| Formula | Space group | System | Theory | Cell volume per atom [Å³/atom] |
|---|---|---|---|---|
| rhombohedral CoNiC2O6 | R-3, #148 | -0.8% isotropic strain within the (10-10) plane | PET-OMat-S (machine-learned potential) | 9.4 |
| hexagonal TlGeN<sub>2</sub> | P6<sub>3</sub>/mmc, #194 | - | DFT-PBEsol | 16.3 |
| trigonal Mg<sub>3</sub>SeTe<sub>2</sub> | P3m1, #156 | - | PET-OMAD-S (machine-learned potential) | 30.8 |
| LaPd2Si2 | I4/mmm | - | DFT-PBE | 18.5 |